Q: What does PET-OMat-S (machine-learned potential) give for Ti3MoAl2 in P-3m1 (remark: without LO-TO splitting)?
A: The top zone-centre optical mode is 354 cm⁻¹.

Task: estimate the PBEsol result for InAl2P2As in P3m1 (+3% biaxial strain in the (10-10) plane) (remark: without LO-TO splitting).
Answer: top zone-centre optical mode 396 cm⁻¹

Q: What does MACE-MPA-0 (machine-learned potential) give for PbGe8Si3 in P3m1 (+1.5% shear strain between [1-100] and [11-20]) (remark: without LO-TO splitting)?
A: The top zone-centre optical mode is 348 cm⁻¹.

Q: What does HSE06+D3(BJ) give for NbS2F2 in P-1, No. 2 (remark: without LO-TO splitting)?
A: The top zone-centre optical mode is 615 cm⁻¹.

Task: estimate the r2SCAN result for Cs2AgRhCl6 in P-3m1, No. 164 (remark: without LO-TO splitting).
Answer: top zone-centre optical mode 298 cm⁻¹

Q: What does r²SCAN+D3(BJ)-ATM give for Al2Hf2O7 in C2/m, No. 12 (remark: without LO-TO splitting)?
A: The top zone-centre optical mode is 920 cm⁻¹.

Task: estimate the r2SCAN result for La2NiZn in Amm2, No. 38 (remark: without LO-TO splitting).
Answer: top zone-centre optical mode 173 cm⁻¹

Task: estimate the PBEsol result for Cs2MoOBr5 in I4mm (-3% biaxial strain in the (001) plane) (remark: without LO-TO splitting).
Answer: top zone-centre optical mode 954 cm⁻¹